| Compound | Space group | Theory | Cell volume per atom [Å^3/atom] |
|---|---|---|---|
| Zr5Si4 (zirconium silicide) | P6_3/mcm, hexagonal | r²SCAN | 18.4 |
| BaSrCuTe3 (barium strontium copper telluride) | Cmcm, orthorhombic | r2SCAN+rVV10 | 33.2 |
| Ag4Cl3F | Pmmn | r²SCAN | 21.1 |
| intermetallic MgTiCu4In2 | P4/mmm, tetragonal | r²SCAN | 15.3 |
| PbLaO2Cl | P2_1/m, monoclinic | r²SCAN | 22.7 |
| Ca4Au5Si2 (calcium gold silicide) | P2/m, monoclinic | r²SCAN | 22.3 |
| BaPd2SbAs | I4/mmm, tetragonal | r²SCAN | 23.1 |
| Mn7Sb(PO4)12 | P1 | r2SCAN+U | 11.5 |
| Rb2NaNbOF5 | I4mm, tetragonal | r²SCAN | 16.1 |
| intermetallic ScCu4In | F-43m, cubic | r²SCAN | 14.4 |
| BiCu3O4 (bismuth copper oxide) | Pm-3n, cubic | r²SCAN | 11.6 |
| CrMoF6 (chromium molybdenum fluoride) | R-3, rhombohedral | r2SCAN+U | 12.9 |
| K2PtI2Br4 | I4/mmm, tetragonal | r2SCAN+rVV10 | 32.6 |
| intermetallic TaPd5Al2 | I4/mmm, tetragonal | r²SCAN | 14.7 |
| KLiSiAs2 | C2/m, monoclinic | r²SCAN | 23.3 |
| intermetallic FeIr2 | I4_1/amd, tetragonal | r²SCAN | 13.7 |